Calculated properties

With PET-OMAD-S (machine-learned potential), we obtain for PdPtTe2 (space group R3m) a lowest optical phonon frequency at Γ (imaginary shown as negative) of 83.85 cm-1.

Calculations on the MgSnAs2 (11-20) surface (space group R3m) (t_film = 8.6 Å) with BLYP yield an ionization energy of 4.87 eV.

With DFT-PBEsol, we obtain for the point defect La(i)^× in LaAsTe (space group Pnma) (pure-element reservoirs, 24-atom supercell) a formation enthalpy of 2.02 eV.

Calculations on Si3C2Ge (space group C2221) with PW91 yield a calculated minimum vertical band gap of 0.325 eV.

Calculations on an ultrathin sheet of HfSTe (space group P63mc) (4 monolayers) with DFT-PBE (remark: doubtful) yield a work function φ of 5.16 eV.

Calculations on Ga5P4Sb (space group Imm2) with DFT-PBE yield a B_0 of 68 GPa.

With DFT-r2SCAN, we obtain for an ultrathin sheet of beta-hafnium nitride iodide (2 monolayers) an ionization energy of 5.24 eV.

Calculations on the (100) facet of ZrCoH3 (zirconium cobalt hydride) (space group Cmcm) (t_film = 7.1 Å) with CHGNet 0.3.0 (machine-learned potential) yield a surface energy of 0.72 J m⁻².

Calculations on the point defect Zn(i)^× in B3 zinc(II) oxide (supercell size: 32 atoms, chemical potential limit: Zn-rich) with PET-OMat-S (machine-learned potential) yield a formation enthalpy of 3.70 eV.

With DFT-r2SCAN, we obtain for the (11-20) surface of NiAl6 (space group R-3m) (4.2 Å film) (remark: doubtful) an electronic DOS in a window of about ±0.2 eV centered on the Fermi energy of 0.589 states/eV per atom.

Calculations on BaN2 (space group C2/c) with PET-MAD-S 1.6 (machine-learned potential) yield a ΔH_f of -0.72 eV atom⁻¹. In the lab, it shows a formation enthalpy of -172 kJ/mol.

Calculations on the pyrite-type iridium dioxide (110) surface (t_film = 6.9 Å) with DFT-r2SCAN yield an electronic DOS in a window of about ±0.2 eV centered on the Fermi energy of 0.616 states/eV per atom.

Calculations on YLuSi2O7 (space group C2) with DFT-PBE yield an electron effective mass m* of 0.49 m0.

Calculations on the point defect Sb(Te) in PbCdTe2 (space group R-3m) (1 of 14 replaced) with DFT-PBE yield a substitution energy of 1.07 eV.

With DFT-PBEsol, we obtain for the (010) facet of TiSi2 (titanium disilicide) (space group Immm) (t_film = 5.1 Å) a N(E_F) of 0.850 states/eV per atom.

Calculations on the (001) surface of MnS (space group Fm-3m) (12.4 Å film) with DFT (LDA) (remark: not the ground state) yield an electronic DOS in a window of about ±0.2 eV centered on the Fermi energy of 0.683 states/eV per atom, a spin polarisation near the Fermi level of -34.23 % and a highest spin moment of any atom of 3.747 μ_B.

With DFT-r2SCAN, we obtain for the (11-20) facet of geikielite (magnesium metatitanate) (space group R-3) (t_film = 7.6 Å) (remark: doubtful: it includes the strain energy of another functional's geometry) a surface energy of 1.52 J m⁻².

Calculations on the K2Au3 (100) surface (space group Immm) (t_film = 7.3 Å) with DFT-r2SCAN yield a work function φ of 3.18 eV.

Calculations on Sc3BTl (space group Pm-3m) with DFT-PBE (remark: doubtful) yield an electronic DOS in a window of about ±0.4 eV centered on the Fermi energy of 0.785 states/eV per atom.

Calculations on a film, in (11-20) orientation, of InBP2 (thickness t ≈ 7 Å (ordered-cell indices), Sb substitution at the outermost P sites) with HSE06+D3(BJ) yield an ionization energy of 5.03 eV.

With DFT-PBE, we obtain for the (10-10) facet of FeSb (iron monoantimonide) (space group P63/mmc) (t_film = 13.7 Å) a magnetic moment per atom of 0.77 μB/atom.

Calculations on Ga4AlP4Sb (space group Cm) with DFT-PBEsol (remark: doubtful) yield an electron effective mass m* of 0.29 m0.

With DFT-PBE, we obtain for a (001) film of TiMo (about 10 Å thick ({211} on the underlying cubic axes), with Al for the outermost Ti) an average nearest-neighbor distance of 2.657 Å, a thickness d from the bottommost to the topmost atom of 8.695 Å and a distance from a substituent to the closest unsubstituted atom of the slab of 2.609 Å.

With PBE+D3, we obtain for In2GaAlN4 (space group I-4) a calculated max. energy gap near E_F of 1.025 eV and a calculated occupied-unoccupied gap of 1.025 eV.

Calculations on the Co2Pd (11-20) surface (space group P-3m1) (t_film = 6.6 Å) with MACE-MPA-0 (machine-learned potential) yield a surface energy of 1.81 J m⁻².

With vdW-DF-C09, we obtain for a film, in (100) orientation, of MgSiO3 (magnesium metasilicate) (thickness ≈ 12 Å, indices referred to the ordered cell) a CBM depth below vacuum of 3.29 eV.

Calculations on L12 Fe3Pt (space group Pm-3m) with DFT-PBE yield a magnetic moment per atom of 2.11 μB/atom. When it is measured, the saturation moment per atom is 2.2 μB (Cu3Au (L1_2) type, ordered, extrapolated to 0 K, magnetization).

Calculations on ScIn2GaO6 (space group R3) with DFT-r2SCAN yield a ρ of 6.220 g/cm^3, an average nearest-neighbor distance of 2.045 Å, an a of 5.352 Å, a lattice constant c of 14.21 Å, an average distance from In to its 6 nearest neighbors of 2.191 Å and an average distance from Ga to its 6 nearest neighbors of 2.029 Å.

With MACE-MPA-0 (machine-learned potential), we obtain for In4GaP3As2 (space group R3m) a C44 of 22.44 GPa, a Poisson's ratio (Hill) of 0.314, an empirically estimated Vickers hardness of 3.868 GPa, an aggregate compressional wave velocity V_P of 4.444 km s⁻¹, a polycrystalline transverse sound velocity of 2.313 km s⁻¹ and a θ_D from elastic constants of 257.6 K.

Calculations on the (100) surface of Ga2AlP3 (space group Imm2) (3.9 Å film) with SCAN yield a calculated E_g of 2.26 eV.

With DFT-PBE, we obtain for an ultrathin sheet of MnBr2 (manganese bromide) an a of 3.886 Å and a thickness d from the bottommost to the topmost atom of 3.018 Å.

With r²SCAN+rVV10, we obtain for an ultrathin sheet of SiS2 (silicon disulfide) (space group P21/c) (1L) an ionization energy of 6.81 eV.